[GGA-PBEsol] FeAlO4 [P2_1/c] (remark: not the ground state): electronic density of states near the Fermi level (within about 0.4 eV) = 0.350 states/eV per atom, spin polarization P close to the Fermi level = -24.35 %, maximum local spin moment = 2.050 μB
[GGA-PBEsol] MnRuRhGa [R3m], at 3 GPa: electronic density of states near the Fermi level (within about 0.4 eV) = 0.617 states/eV per atom, maximum local spin moment = 3.097 μB
[GGA-PBEsol] Mn3Co4Al [Cmmm], Cmmm order with 33% unlike pairs: electronic density of states near the Fermi level (within about 0.4 eV) = 0.691 states/eV per atom, spin polarization P close to the Fermi level = 73.03 %, maximum local spin moment = 2.690 μB, energy relative to the ordered I4/mmm structure = 12.59 meV/atom
[GGA-PBEsol] HfPd [Pmma]: electronic density of states near the Fermi level (within about 0.4 eV) = 0.905 states/eV per atom
[DFT-LDA] MnFe2Al4 [R-3m], at 15 GPa (remark: doubtful): electronic density of states near the Fermi level (within about 0.4 eV) = 0.493 states/eV per atom, maximum local spin moment = 2.465 μB
[SG4] Pd5AuSn3 [P63/mcm], at 5 GPa: electronic density of states near the Fermi level (within about 0.4 eV) = 0.333 states/eV per atom
[mBEEF] Sc2CrAuC [Cmmm], spins up-up-down: electronic density of states near the Fermi level (within about 0.4 eV) = 0.483 states/eV per atom, spin polarization P close to the Fermi level = -0.51 %, maximum local spin moment = 2.793 μB
[r2SCAN meta-GGA] Si3CGe2 [P-4m2]: electronic density of states near the Fermi level (within about 0.4 eV) = 0.072 states/eV per atom
[r2SCAN meta-GGA] ordered Hf0.5Zr0.5SnAs [Pmma]: electronic density of states near the Fermi level (within about 0.4 eV) = 0.409 states/eV per atom, energy relative to the ordered P4mm structure = -0.656 meV/atom
[DFT-LDA] CuGaN2Se6 [P-31c]: electronic density of states near the Fermi level (within about 0.4 eV) = 0.320 states/eV per atom
[r2SCAN meta-GGA] AgTiTe2 [Cm]: electronic density of states near the Fermi level (within about 0.4 eV) = 0.700 states/eV per atom
[GGA-PBEsol] Sn4Zn2S3Se3 [C2/m], at 3 GPa: electronic density of states near the Fermi level (within about 0.4 eV) = 0.185 states/eV per atom